Si at the grain boundary of a Σ3 (112)[11̄0] symmetric tilt bicrystal of fcc Cu, substituted for Cu, areal solute concentration 6.39 atoms/nm² by r2SCAN meta-GGA -> shortest Si-Cu contact 2.38 Å, shortest silicon-silicon distance 2.53 Å, Bader charge qB of the Si impurity 0.13 e, GB expansion along the plane normal, referenced to the clean GB 0.10 Å